Simulation summary

## O2 on Rh(111) at -2% strain, with oxygen at 1/2 ML
BEEF-vdW (Quantum ESPRESSO, layers: 4) results
dissociation barrier of O2: 0.59 eV
ΔE for dissociative adsorption of O2: -0.83 eV
work function Φ before O2 reaches the surface: 6.59 eV

## O2 on Nb(110) with no preadsorbed species
r2SCAN (our DFT code, free layers: 2, k points: 12, layers: 4) results
dissociation barrier of O2: 0.00 eV
ΔE for dissociative adsorption of O2: -10.11 eV
work function Φ before O2 reaches the surface: 4.59 eV